{"formula": "bare monoclinic HfO2(-111)", "case": "P atom (in Cl2P; bonded to 2 Cl, and to O of the surface) of reacted PCl3 (split into Cl2P (on Hf and O) and Cl (on Hf)), coverage 0.76 per nm²", "xc": "r²SCAN on r²SCAN+rVV10 geometries", "remark": "other products may be lower", "atoms-in-molecules (AIM) charge on P in the ground state [e]": 1.77, "final-state Bader charge of P, including the core-hole charge [e]": 1.51, "increase in the adsorbate's Bader electron population with the core hole (an overestimate of the charge transfer)": 0.51}
{"formula": "Mo₃Si", "sg": "Pm3̄n", "case": "Pᵢ defect, a further low-energy defect structure, host Mo shifted out of lattice positions, 5 Mo and 2 Si around the P atom, which lies 1.22 Å from the closest ideal Mo site", "xc": "r2SCAN meta-GGA", "Bader charge on P [e]": -1.08, "phosphorus atomic volume V from Bader partitioning [Å³]": 13.7}
{"formula": "RhSi", "sg": "Pnma", "case": "P trapped at a vacancy of Rh, P next to 5 Rh and 3 Si, one Si atom moved from its own site to a site of Rh", "xc": "r2SCAN meta-GGA", "Bader charge on P [e]": -0.15, "phosphorus atomic volume V from Bader partitioning [Å³]": 13.5}
{"formula": "P on Ta's site in amorphous TaB2", "case": "mean over sites", "xc": "r2SCAN meta-GGA", "remark": "a learned potential made the glass", "Bader charge on the P atom [e]": -0.60, "volume enclosed by the zero-flux surfaces around P [Å³]": 14.1, "P magmom [μ_B]": 0, "shortest P–X distance (X = any atom) [Å]": 1.93}
{"formula": "Ga1 P1", "case": "Tc atom occupying a Ga lattice site, charge 0, atom: P with 1 Tc at 2.29 Å and 3 Ga at 2.38 Å, 2.3 Å from the defect", "xc": "r2SCAN meta-GGA", "QTAIM atomic charge of P in the ground state [e]": -0.67, "change in P Bader charge relative to the perfect crystal [e]": 0.13}
{"formula": "wurtzite GaN", "sg": "P6₃mc", "case": "S_N–P_N pair, charge +1, atom: P with 4 Ga at 2.18 to 2.21 Å, part of the defect", "xc": "r2SCAN meta-GGA", "QTAIM atomic charge of P in the ground state [e]": -1.02}
{"formula": "Fe", "sg": "Im3̄m", "case": "(100) cleavage with P replacing Fe atoms at the fracture plane, P coverage 3.22 atoms nm⁻² or 1 per 4 primitive 1×1 cells, no net cell charge, cleavage through a 1.39 Å interlayer gap, P on the relaxed free surface after separation", "xc": "GGA-PBEsol", "Bader charge on P [e]": -0.62, "shortest phosphorus-iron distance [Å]": 2.307, "height h_P above the highest host surface atom [Å]": -0.15, "μ(P) [μ_B]": 0.02}